- N on O's site near the interface of amorphous HfO2 on amorphous In3GaZn2O8, 2.6 Å into the amorphous In3GaZn2O8 from interface 1, at a site bonded to 3 In + 1 Zn: TASK (remark: one site in one model; a metastable level in HSE06; the glass itself may hold the carrier; includes a wider rearrangement of the stack; the same calculation in HSE06 missed its lab check) thermodynamic charge-state transition energy (+2/+1) measured from the valence band top of amorphous In3GaZn2O8 0.84 eV, thermodynamic charge-state transition energy (+1/0) measured from the valence band top of amorphous In3GaZn2O8 0.26 eV
- V_O complex with 2 N replacing 2 neighboring O, near the a-Al2O3/a-In3GaZn2O8 interface, z = 0.4 Å into amorphous In3GaZn2O8, with z = 0 at interface 1: r2SCAN meta-GGA (remark: one site in one model; the glass itself may hold the carrier; involves a charge at which two N have bonded as N2 or its anion; includes a wider rearrangement of the stack; an unsure charge correction; the same calculation in HSE06 missed its lab check) thermodynamic charge-state transition energy (+6/+5) measured from the valence band top of amorphous In3GaZn2O8 0.23 eV, thermodynamic charge-state transition energy (+5/+1) measured from the valence band top of amorphous In3GaZn2O8 0.81 eV